First-principles data

A sheet of AgBrCl (P2<sub>1</sub>/m) (1-layer) was studied in DFT (LDA), where its work function equals 6.7 eV.
Within HISS, Ni2AgCuIn8 (P422) is found to have a computed band gap of 0.0 eV.
Within DFT (r2SCAN), SnSi (P6<sub>3</sub>/mmc) is found to have an energy of formation of 0.1 eV per atom.
Within hybrid DFT (HSE06), BaLaTe2 (P4/mmm) is found to have a density of states within about 0.4 eV of the Fermi level of 0.379 states/eV per atom.
Within DFT (r2SCAN), V substituting for Nb in Nb3Ru (Pm-3n) (1 in 24) is found to have a substitution energy of 0.2 eV.
Within HISS, Cu<sub>4</sub>PtPd<sub>5</sub> (P2/m) (remark: doubtful: the k-mesh, or the interpolation on it, may be too coarse) is found to have a density of states within about 0.4 eV of the Fermi level of 0.541 states/eV per atom.
Within WC, a Sb atom occupying a Te lattice site in a sheet of ZrTeS<sub>4</sub> (on 1 of 6 sublattice sites) (remark: doubtful: it includes the strain energy of another functional's geometry) is found to have a substitution energy of -0.5 eV.
The (0001) surface of Cu3Sn (P63/mmc) (8.5 Å film) was studied in DFT (LDA), where its density of states within about 0.2 eV of the Fermi level equals 0.276 states/eV per atom.
Within r2SCAN+SOC, a Ba atom occupying a Ta lattice site (site 2 of 2) in 6R-TaSe<sub>2</sub> (on 1 of 8 sublattice sites) (remark: doubtful: it includes the strain energy of another functional's geometry) is found to have a substitution energy of 2.3 eV.
Within r2SCAN+D3(BJ)-ATM, a Mo atom occupying a Si lattice site in Mg<sub>2</sub>SiO<sub>4</sub> (Cmc2<sub>1</sub>) (on 1 of 6 sublattice sites) (remark: doubtful: differences from other cells or methods may come from unequal k-meshes, smearings or other settings) is found to have a largest spin moment on one atom of 1.146 μB.
The (100) surface of AuSnAs (C2) (6.7 Å film) was studied in DFT (r2SCAN), where its work function equals 4.5 eV.
Mn substituting for Ru (site 1 of 2) in TiTaRu2 (Cmmm) (1 in 12) was studied in DFT (r2SCAN), where its lattice constant a equals 6.214 Å, its lattice constant b equals 18.60 Å, its lattice constant c equals 3.102 Å, its mean distance from the doped site to its 14 nearest neighbours equals 2.845 Å and its change in volume per atom equals -0.732 %.